| formula | case | theory | remark | result |
|---|---|---|---|---|
| interstitial H near the interface of Al2O3 on As-terminated GaAs(001) | 1.0 Å into the GaAs from interface 2, the lower As-terminated (001) face of GaAs against Al2O3, bonded to 1 As at charge +1, bonded to 1 As at charge -1 | DFT (r2SCAN) | one site in one model; the same calculation in HSE06 missed its lab check | E$_{t}$ − E$_{v}$ (+1/-1), GaAs 0.57 eV |
| V_As near the HfO$_{2}$/GaAs(110) interface | 7.1 Å deep in GaAs, measured from interface 1 (upper (110) face of GaAs against HfO$_{2}$), 4 Ga neighbours | hybrid DFT (HSE06) | one site in one model; this method missed its lab check | E$_{t}$ − E$_{v}$ (+1/-1), GaAs 0.64 eV; E$_{CBM}$(GaAs) − ε(+1/-1) 0.61 eV; ε(+1/-1) − E$_{VBM}$, a-HfO$_{2}$ 4.04 eV; CTL (+1/-1) depth below the a-HfO$_{2}$ CBM 1.52 eV |